Simulation summary

[r2SCAN] CdHgSSe [Pmm2]: bulk modulus = 55 GPa
[SevenNet-0 (machine-learned potential)] Sr2AlNbO6 [P4/mmm]: bulk modulus = 165 GPa
[PBEsol] GaAlAsSb [Pmm2], on the lattice of GaAlPSb: bulk modulus = 78 GPa
[PET-MAD-S 1.6 (machine-learned potential)] MoRe3S4Te4 [R3m]: bulk modulus = 70 GPa